Sc-doped m-ZrO2 (P21/c), 6.25 cat% Sc, with 1.56% compensating O vacancies, in-plane lattice fixed to the polar phase's (001) plane at +2% biaxial strain, most stable orientation of this phase, one Zr30Sc2O63 special quasirandom structure; DFT (PBEsol) (remark: not checked against measurements); calculated VBM–CBM gap (counting any defect levels) 3.43 eV
2H-WS2 (P63/mmc), Na on W's site; r2SCAN+rVV10 with HSE06 band edges (remark: such peaks were too low in GaN); emission peak energy for radiative hole capture in charge state -2 0.95 eV
In-Ga-Zn oxide (amorphous, 1:3:6 metal atomic ratio), Ga atom (bonded to 5 O; 3.04 Å from the defect) at interstitial H (charge -1; as a hydroxyl; nearest metals Zn at 2.5 Å, Zn at 2.5 Å, Zn at 2.6 Å, Zn at 2.8 Å and Zn at 3.0 Å); HSE06 on r2SCAN geometries (remark: such values missed their lab check; a learned potential made the glass; it may ionize in a larger cell; metals trap two of the electrons, and in HSE06 such forms are almost never as stable as charge +1; the sign means little, as η is near 1); nuclear quadrupole coupling constant C_Q of ⁷¹Ga -11.6 MHz
B-doped Mo(110) (one substitutional B in the topmost layer); BEEF-vdW on rescaled rev-vdW-DF2 geometries (remark: the same calculation in rev-vdW-DF2 missed its lab check on pure metals); ΔE for host + BH3(g) → host with B in place of one Mo + 3/2 H2(g) + Mo(s) -0.31 eV; energy of the impurity at this site relative to the same kind of site 4.4 Å deep (negative means more stable here) -1.35 eV
bare Si0.5Ge0.5(100), with buckled dimers (p(2×2)), etch step (*Ge)2(*SiBr)GeBr → (*Ge)2GeBr2 + *Si (Br moving from its neighbour; once the site has reacted with 1 Br2), 1.22 nm² supercell; r2SCAN+rVV10 (remark: this method missed its lab check on barriers; a higher saddle may lie on the way; one random arrangement of the alloy; other bonds change too; the product isn't quite the equation's; the saddle covers only a later part of the step; the saddle covers only part of the step); energy barrier for the back reaction 0.18 eV
HfZrO4 (Pc), vacancy of Zr, polar orthorhombic phase, Hf and Zr in alternate (001) planes, charge -1, spin 1/2, about C1 symmetry, nucleus: Zr with 7 O at 2.09 to 2.32 Å, 2.98 Å from the atom with the most spin; HSE06 hybrid DFT (remark: the state is in doubt); C_Q(⁹¹Zr) -36.6 MHz; asymmetry parameter η 0.86; spin-up minus spin-down electron count in the atom's Voronoi cell 0.008 electrons; integrated s spin density inside the atomic PAW sphere 0.003 electrons; p-orbital spin population in the atom's PAW sphere 0.002 electrons; N_d↑ − N_d↓ in the atom's PAW sphere 0.002 electrons
an isolated pair of neutral Pd and Ir atoms, lowest electronic state found, relative to the separate atoms; scalar-relativistic LDA (remark: not checked against measurements); interatomic potential at 0.9 Å 414.2 eV; interatomic potential at 1 Å 249.5 eV
Au (#225), migration of a substitutional Cr impurity atom into a neighboring V_Au, jump distance 2.92 Å, fractional displacement (0, 0.5, 0.5); PBEsol + a wind-force scattering model (remark: the same calculation in r2SCAN missed its lab check); wind effective charge–resistivity product K for current along the hop direction (negative if the atom is pushed with the electrons) -83 micro-ohm cm